Computed values

At the TASK level, RbPN₂ in Fd3̄m shows a mean electron mass of 0.39 m_e.